GaAl3P3As [Cm, #8] by GFN1-xTB (tight binding) => cell volume per atom 21.7 Å³/atom
1T-titanium(IV) selenide, +1.6% biaxial strain in the (0001) plane by rev-vdW-DF2 (remark: without LO-TO splitting) => highest Γ-point phonon frequency 287 cm^-1